DFT results

We ran HISS on Ga vacancy (V_Ga) near the heterojunction of pseudomorphic In0.5Ga0.5As with InP(001) (8.1 Å into the In0.5Ga0.5As from interface 1, at a site bonded to 4 As, Fermi level at the VBM of In0.5Ga0.5As, against α-Ga) (remark: one site in one model; the defect moves or rebonds away from this site; not converged with the cell's size; a hybrid's energy for a metal is a doubtful reference; not checked against measurements) and found that its E^f (q = +1) is 2.98 eV.
We ran r2SCAN+rVV10//rev-vdW-DF2 on SiHF2 adsorbed on Si/Ti-terminated Ti5Si3(0001) (remark: the same calculation in rev-vdW-DF2 missed its lab check; run without spin, with rev-vdW-DF2's change with spin added; the program warned about an electronic state) and found that its energy of formation from HF(g), SiH4(g) and H2(g) is -4.58 eV.
We ran HSE06 hybrid DFT on an O monovacancy near the interface of ZnO(11-20) capped with amorphous Al2O3 (interface 2, 5.3 Å into a-Al2O3, site CN = 3 (Al), ε_F at VBM of ZnO, μ set by the O2 molecule) (remark: one site in one model; a nearby site is lower; a lower state of another sort isn't counted; not converged with the cell's size; a lower structure may be missing; not checked against measurements) and found that its E^f (q = +2) is -0.97 eV.
We ran r2SCAN meta-GGA on an O vacancy near the interface of amorphous ZrO2 on amorphous Al2O3 (2.0 Å into the amorphous ZrO2 from interface 1, at a site bonded to 3 Zr, Fermi level at the VBM of amorphous ZrO2, against O2 molecules) (remark: one site in one model; a nearby site is lower; a lower state of another sort isn't counted; not checked against measurements) and found that its E^f (q = +1) is 2.94 eV.
When atomic H adsorbed on Rh(211) precovered with 1.7 hfac per nm² (1.78 nm² cell, hfac: hexafluoroacetylacetonate) is calculated with optB88-vdW//rev-vdW-DF2 (remark: the same calculation in rev-vdW-DF2 missed its lab check on clean surfaces; the layer has a lower arrangement that the search missed; the search may have missed a lower arrangement of the layer), the formation energy with H2(g) as the reference state is -0.50 eV.
When interstitial O in amorphous In-Ga oxide (In:Ga = 1:1) (at a site where it rests at charge 0 as a peroxide ion, with O bonded to Ga at 1.90 Å, In at 2.18 Å, In at 2.53 Å, and O bonded to In at 2.13 Å, In at 2.43 Å, Fermi level at the conduction band minimum, against ½O2) is calculated with r2SCAN meta-GGA (remark: a learned potential made the glass; not checked against measurements, and a related check on crystals missed; one site in one model), the defect formation energy E^f[X^q] for q = -2 is -1.10 eV.
When CH3NCH on Al-terminated Ni2Al3(10-11) is calculated with r2SCAN+rVV10//rev-vdW-DF2 (remark: the same calculation in rev-vdW-DF2 missed its lab check), the energy of formation from CH4(g), NH3(g) and H2(g) is 1.09 eV.
We ran r2SCAN meta-GGA on Cl on O's site in amorphous In-Zn oxide (In:Zn = 5:1) (at an O site originally bonded to In at 2.10 Å, In at 2.11 Å, In at 2.15 Å, Fermi level at the conduction band minimum, against ½Cl2 and ½O2) (remark: a learned potential made the glass; not checked against measurements; one site in one model; may include the glass's own relaxation; includes a lasting rearrangement of the glass) and found that its defect formation energy E^f[X^q] for q = +1 is 0.40 eV.